Calculated properties

Calculations on a Cl atom (bonded to Ti, and to Ga of the surface; one of 4 alike) of intact adsorbed TiCl4 on bare GaN(10-10) (coverage 1.01 per nm²) with PBEsol ΔSCF on r2SCAN+rVV10 geometries (remark: its lab check passed, but had no case like this; partly dissociated, with a bond stretched by over 18%) yield a core-level Cl 2p3/2 binding energy (from the vacuum level of the adsorbate-free surface, calibrated to one measured line) of 203.87 eV.
Calculations on a Cl atom (in Cl2S, which has no bond to the surface; bonded to S; one of 2 alike) of reacted SOCl2 (split into Cl2S (with no bond to the surface) and O (on Si)) on (OH + H)/Si(100)-(2×1) (one pair per dimer, all OH on one side of the row) (coverage = 0.85/nm2) with PBEsol ΔSCF on r2SCAN+rVV10 geometries (remark: its lab check passed, but had no case like this; the surface is metastable, as it has a lower form; other products may be lower; less sure, as electrons probably drifted into a level that the hole pulls down) yield a core-level Cl 2p3/2 binding energy (from the vacuum level of the adsorbate-free surface, calibrated to one measured line) of 204.63 eV.
With r2SCAN ΔSCF on r2SCAN+rVV10 geometries, we obtain for a Cl atom (bonded to Hf of the surface) of reacted HfCl4 (split into Cl3Hf (on Hf and O) and Cl (on Hf)) on bare a-HfO2 (coverage = 0.84/nm2) (remark: its lab check passed, but had no case like this; one small patch, and a learned potential made the glass; other products may be lower) a core-level Cl 2p3/2 binding energy (from the vacuum level of the adsorbate-free surface, calibrated to one measured line) of 203.12 eV.
With HSE06 ΔSCF on r2SCAN+rVV10 geometries, we obtain for a Cl atom (bonded to Ta; Cl-Ta 2.33 Å; one of 3 alike) of intact adsorbed TaCl5 on Ge(100)-p(2×2) (clean, buckled dimers) (coverage = 0.78/nm2) (remark: its lab check passed, but had no case like this; less sure, as electrons probably drifted into a level that the hole pulls down) a core-level Cl 2p3/2 binding energy (from the vacuum level of the adsorbate-free surface, calibrated to one measured line) of 203.81 eV.
With RPBE ΔSCF on r2SCAN+rVV10 geometries, we obtain for a Cl atom (bonded to 3 W of the surface) of the adsorbed product of the step BCl3 → BCl2* + Cl* on adsorbate-free W (110) facet (coverage = 0.88/nm2) (remark: its lab check passed, but had no case like this; the product may have lower forms) a core-level Cl 2p3/2 binding energy (from the Fermi level, calibrated to one measured line) of 199.68 eV.
Calculations on a Cl atom (in Cl2Zr; bonded to Zr, and to Ga of the surface) of the adsorbed product of the step O-H* + O-ZrCl3* → (O)2ZrCl2* + HCl (earlier: ZrCl4 binds at O-H and loses Cl as HCl) on am-InGaZnO4 with a surface OH concentration of 6.9 per nm² (coverage = 0.86/nm2) with HSE06 ΔSCF on r2SCAN+rVV10 geometries (remark: its lab check passed, but had no case like this; one small patch, and a learned potential made the glass; the surface is metastable, as it has a lower form; the product may have lower forms) yield a core-level Cl 2p3/2 binding energy (from the vacuum level of the adsorbate-free surface, calibrated to one measured line) of 203.39 eV.
Calculations on a Cl atom (in ClSi; bonded to Si) of reacted SiHCl3 (split into ClSi (on Ta), H (on Ta) and 2 × Cl (on Ta)) on adsorbate-free Ta (110) facet (coverage = 0.81/nm2) with r2SCAN ΔSCF on r2SCAN+rVV10 geometries (remark: its lab check passed, but had no case like this; other products may be lower) yield a core-level Cl 2p3/2 binding energy (from the Fermi level, calibrated to one measured line) of 198.77 eV.
With HSE06 ΔSCF on r2SCAN+rVV10 geometries, we obtain for a Cl atom (in Cl2HSi; bonded to Si; Cl-Si 2.07 Å) of reacted SiHCl3 (split into Cl2HSi (on O) and Cl (on Zn)) on fluorinated ZnO(10-10) surface of wurtzite, 11.9 F per nm² (coverage = 0.75/nm2) (remark: its lab check passed, but had no case like this; the surface is metastable, as it has a lower form; other products may be lower) a core-level Cl 2p3/2 binding energy (from the vacuum level of the adsorbate-free surface, calibrated to one measured line) of 207.11 eV.
Calculations on a Cl atom (bonded to Ta; 2.4 Å above the adsorbate-free surface's top heavy atom; one of 2 alike) of intact adsorbed TaCl5 on bare anatase TiO2(101) (coverage 0.86 per nm²) with PBEsol ΔSCF on r2SCAN+rVV10 geometries (remark: its lab check passed, but had no case like this) yield a core-level Cl 2p3/2 binding energy (from the vacuum level of the adsorbate-free surface, calibrated to one measured line) of 204.18 eV.
Calculations on a Cl atom (in Cl3Si; bonded to Si, and to Cu of the surface; one of 2 alike) of reacted SiCl4 (split into Cl3Si (on Cu) and Cl (on Cu)) on adsorbate-free Cu (100) facet (coverage = 0.99/nm2) with PBEsol ΔSCF on r2SCAN+rVV10 geometries (remark: its lab check passed, but had no case like this; other products may be lower) yield a core-level Cl 2p3/2 binding energy (from the Fermi level, calibrated to one measured line) of 199.19 eV.
Calculations on a Cl atom (bonded to Si, and to Al of the surface; one of 2 alike) of intact adsorbed Si2Cl6 on bare AlN(10-10) (coverage 1.08 per nm²) with r2SCAN ΔSCF on r2SCAN+rVV10 geometries (remark: its lab check passed, but had no case like this; at best metastable, as a reacted form is lower) yield a core-level Cl 2p3/2 binding energy (from the vacuum level of the adsorbate-free surface, calibrated to one measured line) of 206.26 eV.
Calculations on a Cl atom (bonded to Zr of the surface) of reacted MoO2Cl2 (split into ClMoO2 (on O and Zr) and Cl (on Zr)) on bare monoclinic ZrO2(001) (coverage 0.93 per nm²) with r2SCAN ΔSCF on r2SCAN+rVV10 geometries (remark: its lab check passed, but had no case like this; the surface is metastable, as it has a lower form; other products may be lower) yield a core-level Cl 2p3/2 binding energy (from the vacuum level of the adsorbate-free surface, calibrated to one measured line) of 203.22 eV.
With PBEsol ΔSCF on r2SCAN+rVV10 geometries, we obtain for a Cl atom (bonded to Ta of the surface; one of 3 alike) of reacted PCl3 (split into P (on N and Ta) and 3 × Cl (on Ta)) on clean (100) facet of the cubic polymorph of TaN (distorted structure) (coverage = 0.65/nm2) (remark: its lab check passed, but had no case like this; the thin slab distorts; the surface is metastable, as it has a lower form; the slab is probably too thin, so it may be 0.4 eV off; other products may be lower) a core-level Cl 2p3/2 binding energy (from the Fermi level, calibrated to one measured line) of 198.19 eV.
With PBEsol ΔSCF on r2SCAN+rVV10 geometries, we obtain for a Cl atom (in Cl3Ti; bonded to Ti; one of 3 alike) of the adsorbed product of the step TiCl4 → TiCl3* + Cl* on bare GaAs (110) substrate (coverage = 0.74/nm2) (remark: its lab check passed, but had no case like this; the product may have lower forms; less sure, as electrons probably drifted into a level that the hole pulls down) a core-level Cl 2p3/2 binding energy (from the vacuum level of the adsorbate-free surface, calibrated to one measured line) of 204.29 eV.
With HSE06 ΔSCF on r2SCAN+rVV10 geometries, we obtain for a surface Cl atom (bonded to Al of the adsorbate; 1.4 Å above the adsorbate-free surface's top heavy atom) beside reacted AlMe3 (split into C2H6AlCl (with Cl from the slab, with no bond to the surface) and CH3 (on Si)) on α-cristobalite SiO2(101) with 4.9 Cl per nm² (coverage 0.61 per nm²) (remark: its lab check passed, but had no case like this; other products may be lower) a core-level Cl 2p3/2 binding energy (from the vacuum level of the adsorbate-free surface, calibrated to one measured line) of 204.36 eV.
Calculations on a Cl atom (bonded to Al; accepting 2 H bonds from N; one of 3 alike) of intact adsorbed AlCl3 on TiN(111), with a full layer of NH in the places of the next N (coverage 1.08 per nm²) with PBEsol ΔSCF on r2SCAN+rVV10 geometries (remark: its lab check passed, but had no case like this; an idealized termination; a bond of the surface opens) yield a core-level Cl 2p3/2 binding energy (from the Fermi level, calibrated to one measured line) of 199.16 eV.